DFT results

- CuKSe (#194): HSE06 E_form -0.8 eV/atom
- RuSi2Th (#63): PBEsol E_form -0.8 eV/atom
- O3TlV (#57): r2SCAN+rVV10 E_form -2.1 eV/atom
- NaLi2SF (P4/mmm): HSE06+D3 E_form -2.0 eV/atom
- CsIK2O (#123): r2SCAN+rVV10 E_form -1.4 eV/atom
- BHg2O3 (#12): r2SCAN+rVV10 E_form -1.2 eV/atom
- AgNdO6Ti2 (#155): r2SCAN E_form -2.9 eV/atom
- Cs2SeI4 (I4/mmm): r2SCAN+rVV10 E_form -1.0 eV/atom
- NaP2Tc (#194): r2SCAN E_form -0.6 eV/atom
- AgBO4Ti (#174): r2SCAN E_form -2.3 eV/atom
- Bi2Li3S6Y (#164): r2SCAN+D4 E_form -1.3 eV/atom
- ordered RbSb0.5P0.5 (#19): r2SCAN+rVV10 E_form -0.5 eV/atom
- NaS2Sb (#7): HSE06 E_form -0.7 eV/atom
- C4HfN8Sr2 (#12): r2SCAN E_form -0.8 eV/atom
- C6GaSiSr2 (#187): PBEsol E_form -0.2 eV/atom
- Sc2Zn5 (#127): r2SCAN+rVV10 E_form -0.1 eV/atom